Computed values

[TASK] KFeSe2 (C2/c), biaxial ε_∥ = +1.5%, (001) plane: magnetization M = 0.0 μB per atom
[r²SCAN] CaV4O10 (Pmm2), spins alternating (100) planes: magnetization M = 0.1 μB per atom
[HSE] triiron boride (Fe3B) (I-42m), biaxial ε_∥ = -1.2%, (100) plane: magnetization M = 2.0 μB per atom
[BEEF-vdW] UNiBi2 (P4/nmm) (remark: not the ground state): magnetization M = 0.6 μB per atom
[r2SCAN+SOC] MnBO3 (R-3c): magnetization M = 0.8 μB per atom
[GGA-PBEsol] PtNi4 (I4/m), under biaxial strain of +2.4% in the (001) plane, other dimensions fixed: magnetization M = 0.6 μB per atom
[PBEsol+SOC] Fe6NO (R-3): magnetization M = 1.5 μB per atom
[HSE12] URhIn (P-62m), biaxial ε_∥ = +1.5%, (0001) plane: magnetization M = 0.8 μB per atom